crystal & space group & theory & remark & total magnetic moment per atom [μB/atom] \\
\hline
AuBO3 & C2/c & r2SCAN+rVV10 & - & 0.00 \\
PtSi$_{39}$ & I$\bar{4}$, No. 82 & r2SCANh & - & 0.00 \\
USiS & P4/nmm & DFT-r2SCAN & the magnetic order is undecided & 0.00 \\
LuOF (lutetium oxyfluoride) & Fddd, No. 70 & DFT-r2SCAN & - & 0.00 \\